DFT results

r2SCAN+rVV10 gives cubic VRhBi (No. 216) an elastic shear modulus of 33 GPa and a tensile modulus of 92 GPa. DFT (PBEsol) gives hexagonal Hf2Mn3Al (No. 194) an elastic shear modulus of 83 GPa and a tensile modulus of 218 GPa. r2SCAN meta-GGA gives tetragonal CsAg2F6 (No. 83) an elastic shear modulus of 20 GPa and a tensile modulus of 52 GPa. r2SCAN+U predicts that trigonal LuCuMn2O4 (No. 164) has an elastic shear modulus of 33 GPa and a tensile modulus of 91 GPa. r2SCAN+rVV10 predicts that InAl3Bi4 (P-43m) has an elastic shear modulus of 23 GPa and a tensile modulus of 59 GPa. r2SCAN meta-GGA predicts that orthorhombic YFe2SiC (No. 63) has an elastic shear modulus of 84 GPa and a tensile modulus of 210 GPa. r2SCAN meta-GGA gives cubic RaAt2 (No. 225) an elastic shear modulus of 6 GPa and a tensile modulus of 16 GPa. r2SCAN meta-GGA gives trigonal LiBe4N3 (No. 156) an elastic shear modulus of 111 GPa and a tensile modulus of 272 GPa. r2SCAN meta-GGA predicts that rhombohedral HfTiMn3Al (No. 160) has an elastic shear modulus of 84 GPa and a tensile modulus of 187 GPa. r2SCAN+rVV10 predicts that cubic Fr2Te (No. 225) has an elastic shear modulus of 4 GPa and a tensile modulus of 10 GPa. r2SCAN+U gives orthorhombic MgCd2FeSn2O8 (No. 26) an elastic shear modulus of 58 GPa and a tensile modulus of 155 GPa. r2SCAN+rVV10 predicts that orthorhombic BaSi2 has an elastic shear modulus of 22 GPa and a tensile modulus of 55 GPa.